Calculated properties

Calculations on an O atom (in C3H9O3Si; bonded to 2 O) of the adsorbed product of the step O-SiMe3* + O3 → O-SiMe2(CH2-OOOH)* (earlier: SiMe3(NMe2) binds at O-H and loses NMe2 as HNMe2) on α-cristobalite SiO2(101) with 4.9 single silanols per nm² (coverage 0.61 per nm²) with PBEsol ΔSCF on r2SCAN+rVV10 geometries (remark: its lab check passed, but had no case like this; the product may have lower forms; less sure, as electrons probably drifted into a level that the hole pulls down) yield a core-level O 1s binding energy (from the vacuum level of the adsorbate-free surface, calibrated to one measured line) of 540.51 eV and a core-level O 1s binding-energy shift (relative to the substrate's own line) of 2.56 eV.
With HSE06 ΔSCF on r2SCAN+rVV10 geometries, we obtain for a-HfO2 functionalized with OH at 6.7 groups/nm² (remark: its lab check passed, but had no case like this; one small patch, and a learned potential made the glass) a core-level O 1s binding energy (interior line, about 6 Å deep, from the vacuum level, calibrated to one measured line) of 534.35 eV.